{"formula": "ZrCl₄ on hydroxylated bixbyite In₂O₃(111) with 3.4 bridging OH per nm²", "case": "0.56 intact molecules per nm²", "xc": "r2SCAN+rVV10", "remark": "at best metastable, as a reacted form is lower in r2SCAN+rVV10; a bond of the surface opens", "d_min(Cl_ads-In_surf) [Å]": 2.67, "d_min(Zr_ads-O_surf) [Å]": 2.03, "shortest donor-H-to-acceptor distance in O-H···Cl hydrogen bonds from the surface [Å]": 2.44, "largest change in zirconium-chlorine bond length on adsorption [Å]": 0.267}